DFT results

According to HSE06 ΔSCF, a Si atom (bonded to 4 Si at 2.34 to 2.35 Å; 2.6 Å from the defect's centre; 1.3 Å into the Si from the interface) at interstitial H (charge -1; 3.0 Å into the Si from the interface) in a stack of SiO2 on Si(111) (remark: atoms' shifts narrowly missed their lab check; one small model of the interface; the frozen core made Si's shifts 12% too large in test molecules) has a Si 2p chemical shift relative to the same atom in the absence of the defect of -0.61 eV.